First-principles data

a-In–Ga–Zn–O with cation ratio In:Ga:Zn = 2:1:2, Zn atom (neighbours O at 1.84, 1.89 and 1.98 Å; nearest metal In at 3.09 Å; 2.76 Å from the defect) at an O vacancy (charge +2; the missing O was bonded to 2 In and 1 Zn; nearest metals In at 2.3 Å, Zn at 2.6 Å, Zn at 2.8 Å, In at 2.9 Å and Zn at 3.2 Å) by LAK on r²SCAN geometries (remark: such values missed their lab check; a learned potential made the glass) -> ⁶⁷Zn C_Q 48.8 MHz, quadrupole asymmetry parameter η 0.63
reaction Ru(Me-amd)2* → Ru(CH3NC(CH3)NCH2)(Me-amd)* + H* on Ru(10-15), Me-amd: N,N'-dimethylacetamidinate by harmonic transition-state theory on RPBE//rev-vdW-DF2 (remark: the barrier may be far too high, as the path may not begin at the reactant's lowest pose) -> log10 of the forward rate constant in s⁻¹ at 200 °C 4.4, log10 of the forward rate constant in s⁻¹ at 300 °C 5.8, log10 of the forward rate constant in s⁻¹ at 400 °C 6.9, lg(k<sub>rev</sub>/s⁻¹) at 300 °C, site-normalised, unit coverages 2.5
N-incorporated SiO<sub>2</sub> on Si(001), Si atom (bonded to 1 O at 1.64 Å and 3 Si at 2.35 to 2.41 Å; bonded to the added O; 1.3 Å into the Si from the interface) at a Si dangling bond (backed by three Si) with added OH (charge 0; 0.1 Å into the Si from the interface) in a stack by r²SCAN ΔSCF on HSE06 geometries (remark: atoms' shifts narrowly missed their lab check; one small model of the interface; the frozen core made Si's shifts 12% too large in test molecules) -> Si 2p BE shift (zero at the mean line inside defect-free Si) 0.79 eV
amorphous Ga-Zn-O with Ga:Zn = 1:5, Ga atom (bonded to 4 O; 3.24 Å from the defect) at an O vacancy (charge +2; the missing O was bonded to 4 Zn; nearest metals Zn at 2.1 Å, Zn at 2.4 Å, Zn at 2.6 Å, Zn at 3.0 Å and Ga at 3.2 Å) by DFT-r2SCAN (remark: not checked against measurements; a learned potential made the glass; includes a lasting rearrangement of the glass; without the cell's charged background, about 0.2 eV higher per unit of positive charge; with the core hole its sign may differ) -> initial-state gallium 1s core-electron binding energy minus its mean value in the film without defects 0.31 eV, ΔE<sub>B</sub>(Ga 1s, initial state) with respect to the same site in the defect-free cell 0.47 eV
(001)Si/Si<sub>2</sub>N<sub>2</sub>O structure, Si dangling bond (backed by two N and one O) (charge +1; 3.6 Å into the amorphous Si2N2O from the interface; nearest its centre are Si at 0.0 Å, N at 1.6 Å and O at 1.7 Å) in a stack by PBEsol on HSE06 geometries (remark: atoms' shifts narrowly missed their lab check; one small model of the interface) -> defect-induced initial-state Si 2p core-level shift for one atom 0.0 Å from the defect center 1.51 eV, defect-induced initial-state N 1s core-level shift for one atom 1.6 Å from the defect center 0.81 eV, defect-induced initial-state O 1s core-level shift for one atom 1.7 Å from the defect center 0.98 eV, defect-induced initial-state N 1s core-level shift for one atom 1.7 Å from the defect center 0.71 eV, defect-induced initial-state N 1s core-level shift for one atom 1.9 Å from the defect center 2.01 eV, defect-induced initial-state Si 2p core-level shift for one atom 2.4 Å from the defect center 1.04 eV
C<sub>2</sub>H<sub>4</sub>NO<sub>2</sub>⁻ binding to [Ga(C<sub>2</sub>H<sub>4</sub>NO<sub>2</sub>)<sub>2</sub>(H<sub>2</sub>O)<sub>2</sub>]⁺ in water to give [Ga(C<sub>2</sub>H<sub>4</sub>NO<sub>2</sub>)<sub>3</sub>] with release of 2 H<sub>2</sub>O, ligand, in any protonation state: glycinate by PBE0-D3(BJ)/SMD//B3LYP-D4 with 12 explicit outer waters (remark: the same calculation in ωB97M-V/SMD missed its lab check; the method's mean absolute error on like measurements is 3.3 log units) -> log10 of the complex formation constant at 25 °C 9.7
Cl_O defect in a-In-Ga-Zn-O with a cation ratio of In:Ga:Zn = 5:1:6, charge +1, as a chloride ion, with Cl bonded to Zn at 2.28 Å, In at 2.78 Å, Zn at 2.81 Å by DFT-r2SCAN (remark: a learned potential made the glass) -> highest harmonic LVM wavenumber of the defect in a rigid host 261 cm-1, Bader charge of that Cl -0.68 e
a single Ag adatom at an A step (with a square microfacet) of Ti(0001) by r²SCAN+rVV10 (remark: this method missed its lab check on barriers) -> activation energy for adatom hopping on the upper terrace 0.030 eV, barrier to adatom hopping along the ascending step edge, on the lower terrace side 0.208 eV, activation energy for hopping down over the step edge, starting at the upper edge 0.610 eV, step-edge (Ehrlich–Schwoebel) barrier for interlayer hopping, descent saddle minus terrace saddle 0.613 eV, step-descent barrier by exchange, from the upper step edge 0.389 eV, ES barrier for descent by exchange, E<sub>saddle</sub>(step) − E<sub>saddle</sub>(terrace) 0.392 eV
lone F adatom on an octahedrally coordinated (1T) HfSe<sub>2</sub> monolayer by r²SCAN+rVV10 (remark: may depend on the cell and k-mesh) -> adatom–Hf bond length (shortest) at the most stable site 1.93 Å, height above the topmost atom of the clean surface at the most stable adsorption site 1.27 Å, q<sub>Bader</sub> at the most stable adsorption site -0.69 e, adatom local spin magnetic moment, magnitude, by Hirshfeld analysis at the energetically most favorable site 0.00 μB
SiF<sub>3</sub>I···AlFI<sub>2</sub> product complex formed by gas-phase ligand exchange between SiF<sub>4</sub> and AlI<sub>3</sub>, calculated as a singlet by ωB97X-D3(BJ) -> Al–F distance (bond formed in the reaction) 1.66 Å, bond order (Mayer) of the Al–F bond formed on going from reactants to products 1.05
the gas-phase ligand exchange HfH3F + AlH3 → HfH4 + AlH2F by ωB97X-D3(BJ) -> first reactant's reacting Hf–F bond length 1.89 Å, Hf-F Mayer BO (reacting bond, reactant 1) 1.04, Hirshfeld charge of Hf in the first reactant 0.81 e, d(Al–H) of the reacting bond in the second reactant 1.59 Å, second-reactant Mayer bond order for the Al–H bond that undergoes reaction 0.95, Hirshfeld charge on Al in the second reactant 0.49 e
dissociation of adsorbed AlH<sub>3</sub>(N(CH<sub>3</sub>)<sub>3</sub>) into adsorbed AlH<sub>3</sub> and adsorbed N(CH<sub>3</sub>)<sub>3</sub> on Mo(110) with 5.3 I nm⁻² preadsorbed, lateral cell area: 1.12 nm² by harmonic transition-state theory on optB88-vdW//rev-vdW-DF2 (remark: the same calculation in rev-vdW-DF2 missed its lab check on clean surfaces' barriers; it may split as it lands; the layer rearranges into a higher form than its reference, and a lower one may exist; no saddle, and the path may rise further; may be too fast, as any rise to the separated fragments isn't counted) -> log10 of the forward rate constant in s⁻¹ at 200 °C -2.5, log10 of the forward rate constant in s⁻¹ at 300 °C 0.5, log10 of the forward rate constant in s⁻¹ at 400 °C 2.6